Simulation summary

anatase TiO2 (space group I41/amd), Co on Ti's site, charge +2, spin 3/2, about C1 symmetry, nucleus: Co with 6 O at 1.76 to 1.93 Å, part of the defect and with the most spin
functional: HSE06
remark: a lower, rearranged state exists
Voronoi spin population of the atom: 0.961 electrons
s-projected spin magnetization within the atom's PAW sphere: -0.004 electrons
p-orbital spin population in the atom's PAW sphere: -0.004 electrons
d-projected spin magnetization within the atom's PAW sphere: 0.936 electrons

diamond cubic silicon (space group Fd3̄m, no. 227), defect pair of gallium on a lattice site and selenium on a lattice site, charge 0, spin 1/2, about C3v symmetry, nucleus: Si with 4 Si at 2.36 Å, 5.84 Å from the atom with the most spin, mean of 3 alike
functional: PBEsol on HSE06 geometries
remark: probably depends on the cell's size
Voronoi spin population of the atom: 0.005 electrons

ordered Hf₀.₅Zr₀.₅O₂ (space group Pc, no. 7), defect pair of an aluminum atom occupying a hafnium lattice site and a nitrogen atom occupying an oxygen lattice site, polar orthorhombic phase, Hf and Zr in alternate (001) planes, charge +1, spin 1/2, on the O site with 2 Hf and 1 Zr at a mean 2.11 Å, about C1 symmetry, nucleus: Hf with 7 O at 2.08 to 2.29 Å, 3.13 Å from the atom with the most spin
functional: r²SCAN on HSE06 geometries
Voronoi spin population of the atom: 0.008 electrons

monoclinic hafnium oxide (space group P2₁/c, no. 14), defect pair of a nitrogen atom occupying an oxygen lattice site and a zirconium atom occupying a hafnium lattice site, charge 0, spin 1/2, on the O site with 3 Hf at a mean 2.08 Å, about C1 symmetry, nucleus: O with 1 Zr at 2.04 Å and 2 Hf at 2.05 to 2.15 Å, 2.79 Å from the atom with the most spin
functional: r²SCAN on HSE06 geometries
remark: this charge is never the stable one
Voronoi spin population of the atom: 0.036 electrons

hexagonal lanthanum oxide (space group P3̄m1, no. 164), defect pair of a zirconium atom occupying a lanthanum lattice site and a vacant oxygen site, charge 0, spin 1/2, on the O site with 4 La at a mean 2.39 Å, about Cs symmetry, nucleus: La with 7 O at 2.37 to 2.88 Å, 3.62 Å from the atom with the most spin, mean of 2 alike
functional: HSE06
remark: this charge is never the stable one
Voronoi spin population of the atom: 0.041 electrons
p-orbital spin population in the atom's PAW sphere: 0.001 electrons
d-projected spin magnetization within the atom's PAW sphere: 0.017 electrons
f-projected spin magnetization within the atom's PAW sphere: 0.006 electrons

alpha-Al2O3 (space group R-3c), Ga on Al's site next to La on Al's site, charge -1, spin 1/2, about C1 symmetry, nucleus: Al with 6 O at 1.84 to 1.98 Å, 3.67 Å from the atom with the most spin
functional: r²SCAN on HSE06 geometries
remark: this charge is never the stable one
Voronoi spin population of the atom: 0.002 electrons

diamond (carbon), gold on a lattice site, charge -1, spin 1, about C3v symmetry, nucleus: C with 4 C at 1.50 to 1.57 Å, 2.57 Å from the atom with the most spin, mean of 6 alike
functional: r²SCAN on HSE06 geometries
Voronoi spin population of the atom: 0.006 electrons

zircon-type ZrSiO₄, defect pair of an aluminum atom occupying a silicon lattice site and a phosphorus atom occupying a silicon lattice site, charge +1, spin 1/2, about Cs symmetry, nucleus: Si with 4 O at 1.62 to 1.63 Å, 3.54 Å from the atom with the most spin, mean of 2 alike
functional: PBEsol on HSE06 geometries
Voronoi spin population of the atom: -0.001 electrons